| compound | space group | theory | remark | result |
|---|---|---|---|---|
| Ca1 La1 Ru1 Y2 | P4/mmm | r²SCAN | - | quadrupole coupling size (Ru) 12.7 MHz; highest NQR line (Ru) 3.82 MHz |
| Ni3Rh3Ir2 | C2/m | r²SCAN | - | magnetisation 0.41 T; spin polarisation at Fermi level -4 % |
| Al2 Ba3 Se6 | C2/c | HSE06 | - | theoretical band gap 3.5 eV |
| Al1 I6 O18 Rb2 | R-3 | r²SCAN | - | magnetisation 0.020 T; spin polarisation at Fermi level -16 % |
| Ga2 Pd2 Sr1 Y1 | P-3m1 | r²SCAN | metallic, and in good metals electrons carry most of the heat | bulk over shear modulus 3.17; longitudinal sound speed 3.89 km/s; transverse sound speed 1.83 km/s; mean sound speed 2.06 km/s; Debye temperature 218 K; minimum lattice thermal conductivity 0.53 W/(m K) |
| Cu3AlTe4 | P-43m | r²SCAN | - | wavelength (dip in reflectance) 640 nm; reflectance (dip in reflectance) 4 % |
| BaPdPt2In4 | R-3m | r²SCAN | - | states at the Fermi level per eV per atom of its element (Ba 5d) 0.37; states at the Fermi level per eV per atom of its element (Pd 4d) 0.18; states at the Fermi level per eV per atom of its element (Pt 5d) 0.23; states at the Fermi level per eV per atom of its element (In 5s) 0.056; states at the Fermi level per eV per atom of its element (In 5p) 0.29 |
| C2H4AlCl4Cu | Pna2_1 | r2SCAN+rVV10 | - | hole mass (along c) 5.2 m_e; hole mass (along a) 20 m_e |
| Ag3 Ga3 In1 | P6_3/mmc | r²SCAN | - | mean Bader charge (Ag) -0.24 e; mean Bader charge (In) 0.50 e; mean Bader charge (Ga) 0.08 e |
| Br2 O2 Pr1 Tb1 | P4mm | r2SCAN+rVV10 | 4f levels left out | theoretical band gap 4.7 eV |
| Ag2 Ba3 Ge4 | C2/m | r²SCAN | - | field gradient Vzz (Ag) 13.1 ×10²¹ V/m²; field gradient's asymmetry (Ag) 0.19 |
| Cl6 Cs1 Li2 Tl1 | Cm | r2SCAN+rVV10 | - | volume 28 Å³/atom |